crystal & space group & case & theory & remark & result & observed \\
\hline
SnGeS2 & Cm & (010) surface, 3.9 Å film & PET-OMat-S (machine-learned potential) & - & surface energy γ 0.10 J/m^2 & - \\
In2TeSe & R3m & sheet, 2 layers & r2SCAN+D3(BJ) & - & cleaving energy 0.26 J/m^2 & - \\
Rb$_2$MnHgF$_6$ & Fm$\bar{3}$m & - & PBEsol & - & V/N 19.2 Å3/atom & - \\
RuNiAl$_2$ & - & (110) slab, around 10 angstroms thick, outermost aluminum swapped out for cobalt & r²SCAN & - & magnetic moment 0.62 μ_B/atom & - \\
Ag$_2$Cd (001) & Immm & 9.0 Å thick film & PBEsol & doubtful: it includes the strain energy of another functional's geometry & surface energy γ 1.10 J/m^2 & - \\
CuNiTe$_2$ & - & (10$\bar{1}$0) slab, around 7 Å in thickness & PBE & - & average DOS within approximately ±0.2 eV of the Fermi level 0.853 states/eV per atom & - \\
MnVC$_2$ (11$\bar{2}$0) & P$\bar{6}$m2 & 4.0 Å thick film & PBEsol & doubtful & surface energy γ 3.45 J/m^2 & - \\
cristobalite-type GeO$_2$ & P4$_1$2$_1$2 & Al atom occupying a Ge lattice site (Al$_{Ge}$), substituted fraction x = 1/8 & PBE+D3 & - & total magnetic moment per cell 1 Bohr magnetons; largest local magnetic moment (spin contribution) 0.121 Bohr magnetons & - \\
Cd$_3$ZnS$_3$Se & Pm & Li atom occupying a Zn lattice site (Li$_{Zn}$), substituted fraction x = 1/4 & SCAN & doubtful: it includes the strain energy of another functional's geometry & substitutional energy 0.41 eV & - \\
HgZn2SeTe2 & Cm & under +4.5% of biaxial strain in the (10-10) plane (on the ordered crystal's own axes) & PBEsol & - & calculated highest occupied to lowest unoccupied eigenvalue gap 0.056 eV & - \\
Tl$_4$Al$_4$P$_4$Sb$_3$As & P3m1 & - & PBEsol+D3(BJ) & doubtful: it includes the strain energy of another functional's geometry & formation energy referenced to the P3m1 phases of TlAlPAs and TlAlPSb 4.935 meV per atom & - \\
Cs$_2$AgCuO$_2$ & C2/m & - & MACE-MPA-0 (machine-learned potential) & - & isotropic shear modulus μ (Hill approximation) 5.45 GPa; Young's modulus (Voigt–Reuss–Hill average) 14.85 GPa & - \\
1T-SnSe2 & P-3m1 & - & HSEsol & - & calculated E$_{gap}$ 0.93 eV & band gap = 1.0 eV \\
ordered GeTe$_{0.75}$Se$_{0.25}$ & R3m & - & r²SCAN & - & V/N 27.0 Å3/atom & - \\
ScTaO$_4$ & Cmmm & neutral Sc vacancy defect (Vac$_{Sc}$), calculated in a cell of 24 atoms & PBE & - & total magnetic moment per cell 2.91 Bohr magnetons; largest local magnetic moment (spin contribution) 0.413 Bohr magnetons & - \\
ordered Cs$_{0.25}$Rb$_{0.75}$O & C2 & - & PBEsol & - & electron effective mass 0.62 m_e & - \\
In4Al2P3As3 & Cm & - & r²SCAN & - & mean separation ⟨d⟩ between aluminum and its 4 closest neighbors 2.460 Å & - \\
BaSi$_6$N$_8$O & Cm & Al atom occupying a Si lattice site (Al$_{Si}$) (next to 3 N and 1 O), substituted fraction x = 1/12 & r2SCAN+rVV10 & doubtful: it includes the strain energy of another functional's geometry & substitutional energy 1.66 eV & - \\
CaHgGeSb$_2$ & P$\bar{6}$m2 & Sc atom occupying a Ca lattice site (Sc$_{Ca}$), substituted fraction x = 1/6 & r²SCAN & - & lattice constant a 4.494 Å; unit-cell parameter c 17.23 Å; average distance from the dopant site to its 12 nearest neighbors 3.487 Å; volumetric strain based on volume per atom -1.950 % & - \\
Rb$_2$CdCl$_4$ & I4/mmm & - & HSE06 & - & calculated direct gap E$_g$,dir 5.206 eV & - \\
Sc$_2$GaAlS$_6$ & R3 & - & MACE-MPA-0 (machine-learned potential) & - & bulk modulus K 84 GPa & - \\
Ti2TaAlC2 & P63mc & - & MACE-MPA-0 (machine-learned potential) & - & bulk modulus K 183 GPa & - \\
ordered CdS$_{0.5}$Se$_{0.5}$ (11$\bar{2}$0) & R$\bar{3}$m & 7.8 Å thick film & PBEsol & - & electron affinity 4.99 eV & - \\
TaWS3Se & P3m1 & Sb substituting for S (site 3 of 6), 16.7% Sb & rev-vdW-DF2 & - & average DOS within approximately ±0.4 eV of the Fermi level 0.305 states/eV per atom & - \\